Simulation summary

Task: estimate the r2SCAN molecular dynamics result for the recoil ejection of MgCl from the surface of MgO(100) after 0.7 per nm² O-to-2 Cl replacements on the bare surface (Mg at z_top − 2.45 Å (z_top = highest atom), MgCl kicked as one unit along the outward normal with its shared ligands, bonded to the surface via 4 Mg-O and 3 Cl-Mg, A = 1.41 nm², T = 0 K, 15.18 eV recoil, single trajectory).
Answer: mag. moment on the MgCl (atomic spheres, 7.74 fs) 0.00 Bohr magnetons, mag. moment on the MgCl (atomic spheres, 15.67 fs) 0.00 Bohr magnetons, mag. moment on the MgCl (atomic spheres, 23.95 fs) 0.00 Bohr magnetons, mag. moment on the MgCl (atomic spheres, 32.64 fs) 0.00 Bohr magnetons, mag. moment on the MgCl (atomic spheres, 43.32 fs) 0.00 Bohr magnetons and mag. moment on the MgCl (atomic spheres, 54.63 fs) 0.00 Bohr magnetons